Calculated properties

We ran r²SCAN on K_W in a-W2C (average over sites) (remark: a learned potential made the glass) and found that its Bader charge of K is 0.56 e, its Bader volume of K is 13.1 Å³, its magnetic moment of K is 0 μB and its distance from K to its nearest atom is 2.53 Å.

We ran r2SCAN+rVV10 on Re_6/TaC(100) (clean surface) (no reaction with the surface) (remark: this method missed its lab check) and found that its energy of the heaped or upright form less the flat-lying form is 0.14 eV.

We ran harmonic transition-state theory on RPBE//rev-vdW-DF2 on Si2H6(ads) → SiH3SiH2(ads) + H(ads) on NbSi2(10-12) (Si termination, Si precoverage 13.7 nm⁻²) (periodic surface cell of 1.53 square nanometres) (remark: the layer has a lower arrangement that the search missed; the reactant is unbound in this method, so this means little) and found that its log10 of the forward rate constant in s⁻¹ (200 °C) is 4.1, its log10 of the forward rate constant in s⁻¹ (300 °C) is 5.3 and its log10 of the forward rate constant in s⁻¹ (400 °C) is 6.2.

We ran HSE06 on r2SCAN geometries on an O atom (bonded to 3 Ga; 3.73 Å from the defect) at interstitial H (charge -1; as a hydroxyl; nearest metals Ga at 2.5 Å, Ga at 2.5 Å, Ga at 2.6 Å, Ga at 3.0 Å and Ga at 3.1 Å) in amorphous gallium zinc oxide with an atomic Ga:Zn ratio of 2:1 (remark: such values missed their lab check; a learned potential made the glass; metals trap two of the electrons; includes a lasting rearrangement of the glass) and found that its quadrupole coupling C_Q of ¹⁷O is 5.59 MHz.

We ran r²SCAN on H diffusion along the coincidence interface of Mo(110) with Ti(0001) (15:14 surface unit cells, twist angle 0.4°, in-plane strain in Ti of 1.4% and -0.6%) (remark: this method missed its lab check; an idealized interface; the defect probably lies lower away from the interface; a lower structure of the clean boundary exists) and found that its segregation energy from its most stable site in bulk Mo (negative if bound) is -1.14 eV.

When CHCNH2 adsorbed on Co/Si-terminated CoSi2(110) is calculated with detailed balance with unit sticking on rev-vdW-DF2 (remark: this method missed its lab check on binding energies), the log10 of the desorption rate constant in s⁻¹ (200 °C) is -11.7, the log10 of the desorption rate constant in s⁻¹ (300 °C) is -6.5 and the log10 of the desorption rate constant in s⁻¹ (400 °C) is -2.8.

We ran r²SCAN on O interstitial at the Sb-core 30° Shockley partial dislocation in GaSb (gallium antimonide) (No. 216) (Burgers vector 1/6⟨112⟩, line along ⟨110⟩, glide plane (111), core structure: glide set, with its core atoms paired along the line, one defect per 17.3 Å of line) (remark: not checked against measurements) and found that its transition level above the bulk valence band (0/-2, at the core) is 0.31 eV.

When a silicon dangling bond back-bonded to three oxygen atoms near the interface of SiO2 with Si0.75Ge0.25(110) coherently strained to Si (4.3 Å into the amorphous SiO2 from interface 2, total charge 0, reaction: Si-H + HCl → Si-Cl + H2) is calculated with r²SCAN (remark: one path at one site in one model; not checked against measurements), the energy of the transition state relative to the neutral passivated site alone and HCl in the gas is 1.98 eV, the energy of the final state relative to the neutral passivated site alone and HCl in the gas is -0.53 eV and the reaction energy from separated reactants to separated products is -0.64 eV.

When an Al_Ge-V_O pair in quartz-type germanium dioxide (most favourable atomic arrangement for each defect charge) is calculated with HSE06 (remark: the supercell may bias an open shell's anisotropy; not checked against measurements), the lowest principal value of the elastic dipole (positive if it expands the crystal) (charge 0) is -2.5 eV, the middle principal value of the elastic dipole (positive if it expands the crystal) (charge 0) is -0.3 eV and the highest principal value of the elastic dipole (positive if it expands the crystal) (charge 0) is 4.6 eV.

We ran HSE06+D3(BJ)//r2SCAN+rVV10 on Mo_4/m-WO3(001) (clean surface) (no reaction with the surface) (remark: the same calculation in r2SCAN+rVV10 missed its lab check; an atom lies within the surface; may include a change of the surface itself; the two forms lie at unlike depths, so it's no preference of shape) and found that its energy of the heaped or upright form less the flat-lying form is 0.23 eV.

We ran r²SCAN on Mg_C in diamond (carbon) (charge-neutral, N↑ − N↓ = 2) (remark: rough, as its spin state depends on the k-points; rough, as a distortion around the defect is nearly unstable; sensitive to a small gap between the defect's levels) and found that its stretching force constant between Mg and C (the nearest C) is 25.7 eV/Å² and its stretching force constant between Mg and C (the 2nd to 4th nearest C) is 16.4 eV/Å².

We ran r2SCAN+rVV10 on an Al atom (in AlBr2; bonded to 2 Br, and to 3 O of the surface) of the adsorbed product of the step O-H* + AlBr3 → O-AlBr2* + HBr on surface-hydroxylated (0001) α-Al2O3 (areal density of bridging OH = 15.3 nm⁻²) (θ = 0.73 nm⁻²) (remark: the product may have lower forms) and found that its shortest bond length Al-Br is 2.46 Å, its longest bond length Al-Br is 2.49 Å, its shortest bond length Al-O (to the surface) is 1.73 Å, its longest bond length Al-O (to the surface) is 1.96 Å and its height above the adsorbate-free surface's top heavy atom is 1.0 Å.

We ran r2SCAN with HSE06 band edges on Pt_Ga in ordered Ga0.125Al0.875N (No. 8) (chemically ordered alloy) (remark: spin-orbit coupling matters here, and is left out; less sure for a partly filled d or f shell; the host's gap may be too narrow) and found that its transition level above valence band (-1/-2) is 3.66 eV and its transition level below conduction band (-1/-2) is 1.57 eV.

We ran r2SCAN with semicore states on an O atom (bonded to 3 In and 1 Ga at 1.96 to 2.25 Å) in amorphous indium gallium oxide with an atomic In:Ga ratio of 1:1 (defect-free, melt-quenched sample 7) (remark: such values missed their lab check; a learned potential made the glass) and found that its quadrupole coupling C_Q of ¹⁷O is -1.78 MHz.

When H abstraction from CH3OH* forming CH3O* and H* on Ru(10-15) functionalized with 1.8 acac per nm² (1.69 nm² cell, acac: acetylacetonate) is calculated with rev-vdW-DF2 (remark: this method missed its lab check on clean surfaces' barriers; the barrier may be too high, as the path starts above the reactants' lowest state; the clean surface's cell may differ in width), the energy of the transition state less that on the clean surface, both relative to the gas is 0.37 eV.

When the SiHCl3* → SiHCl2* + Cl* step on Ni/Si-terminated NiSi(111) carrying 1.9 preadsorbed acetylacetonate (acac) ligands per nm² (1.54 nm² cell, acac: acetylacetonate) is calculated with RPBE//rev-vdW-DF2 (remark: the path may rise further; only an estimate, as no saddle converged; the reactant is unbound in this method, so this means little), the activation barrier from the adsorbed reactant is 0.92 eV.

When copper diffusion by exchange with a vacancy in Pd2Si (palladium silicide) (No. 189) (Pd-substitutional, in a pair with V_Pd, rich limits at Δμi = 0 or zero vacancy formation energy, whichever is reached first, without other compounds) is calculated with PBEsol on r2SCAN geometries (remark: the same calculation in r2SCAN missed its lab check; diffusion in real samples may be far faster), the activation energy of diffusion with equilibrium vacancies (Pd-rich) is 2.67 eV and the activation energy of diffusion with equilibrium vacancies (Si-rich) is 1.52 eV.

When an O atom (bonded to C and Si, and to Hf of the surface; one of 2 alike) of intact adsorbed Si(OEt)4 on fluorinated monoclinic HfO2(-111) with a surface F density of 18.3 × 10¹⁴ cm⁻² (θ = 0.76 nm⁻²) is calculated with HSE06 ΔSCF on r2SCAN+rVV10 geometries (remark: its lab check passed, but had no case like this; the surface is metastable, as it has a lower form; a bond of the surface opens), the core-level O 1s binding energy (from the vacuum level of the adsorbate-free surface, calibrated to one measured line) is 540.04 eV and the core-level O 1s binding-energy shift (relative to the substrate's own line) is 2.10 eV.

We ran r2SCAN molecular dynamics on one impact of a neutral 25 eV Ar atom on (2×1)-reconstructed germanium (100) surface with one chlorine atom bonded to each dimer atom (normal incidence, b(Cl) = 0.90 Å and b(Ge) = 0.65 Å, with Cl 2.0 Å above the top and Ge at it, Ts = 0 K, depth counted from the highest atom of the host, positive below) (remark: one trajectory, not a mean) and found that its distance from the projectile to its nearest atom (at 37.5 fs) is 2.58 Å, its distance from the projectile to its nearest atom (at 48.2 fs) is 2.89 Å, its distance from the projectile to its nearest atom (at 70.5 fs) is 2.45 Å, its distance from the projectile to its nearest atom (at 116.8 fs) is 2.68 Å, its distance from the projectile to its nearest atom (at 137.2 fs) is 2.67 Å and its distance from the projectile to its nearest atom (at 179.8 fs) is 3.72 Å.

When an O atom (neighbours Ga at 1.86 Å (which has 4 O), Ga at 1.86 Å (4 O), Ga at 1.97 Å (4 O); 2.4 Å from the defect) at an O vacancy (charge 0; the missing O was bonded to 3 Ga; nearest metals Ga at 1.4 Å, Ga at 1.6 Å, Ga at 2.0 Å, Ga at 2.8 Å and Zn at 3.1 Å) in amorphous gallium zinc oxide with an atomic Ga:Zn ratio of 5:1 is calculated with LAK ΔSCF on r2SCAN geometries (remark: not checked against measurements; a learned potential made the glass), the core-level O 1s binding-energy shift (relative to its element's mean in the defect-free film) is 0.18 eV.

When Zn,W-codoped polar orthorhombic ZrO2 (Pca2₁) with 6.25% Zn and 6.25% W on the cation sites (cell and ions relaxed to zero stress, single Zr28Zn2W2O64 SQS cell, single-domain state, 1 along the long axis, 3 along P measured from the fluorite phase) is calculated with LDA (remark: not checked against measurements), the piezoelectric constant d33 is -3.3 pm/V, the piezoelectric constant d31 is -2.4 pm/V, the piezoelectric constant d32 is -2.7 pm/V, the piezoelectric constant d15 is -2.3 pm/V, the piezoelectric constant d24 is 10.2 pm/V and the piezoelectric constant d33,f of a clamped film (along c) is -5.04 pm/V.

We ran PBEsol ΔSCF on r2SCAN+rVV10 geometries on a surface N atom (bonded to 2 Si, and to Si of the adsorbate; 0.2 Å below the adsorbate-free surface's top heavy atom) beside intact adsorbed SiH2(NHtBu)2 on beta-Si3N4 (0001) (clean surface) (θ = 0.67 nm⁻²) (remark: its lab check passed, but had no case like this; the surface is metastable, as it has a lower form; partly dissociated, with a bond stretched by over 18%; at best metastable, as a reacted form is lower) and found that its core-level N 1s binding energy (from the vacuum level of the adsorbate-free surface, calibrated to one measured line) is 403.06 eV and its core-level N 1s binding-energy shift (relative to the substrate's own line) is 0.25 eV.

We ran PBE0-D3(BJ)/SMD//B3LYP-D4 on acid hydrolysis of the Ga–O bond in the Ga2O3 cluster model GaF2(H2O)-OGa(OH)2(H2O) by aqueous H3O⁺ (hydrolysis reaction, 3 additional explicit waters, etchant concentration 1 mol/L) (remark: this method missed its lab check; the metal has fewer neighbors than in many solids, so may react far more easily than its film; the metal may hold too few waters; ωB97M-V's barriers on metals are below measured ones; forms with a further bridge, which can be much lower, were left out) and found that its Gibbs energy barrier at 25 °C (largest rise from the reactants or any minimum reached first) is 42.6 kJ/mol and its log10 of the Eyring rate per bond in s⁻¹ (25 °C, 1 mol/L of etchant) is 5.3.

When a S_O-S_O pair in beta-gallium oxide (No. 12) (O site (3 × Ga, 1.84–1.94 Å), q = +2) is calculated with r²SCAN (remark: such values missed their lab check, which had only other elements), the initial-state Ga 2p binding-energy shift from the perfect crystal (mean over 2 atoms 2.6 Å from the defect's centre) is 1.23 eV, the initial-state Ga 2p binding-energy shift from the perfect crystal (mean over 2 atoms 2.7 Å from the defect's centre) is 1.00 eV and the initial-state Ga 2p binding-energy shift from the perfect crystal (mean over 2 atoms 3.5 Å from the defect's centre) is 1.12 eV.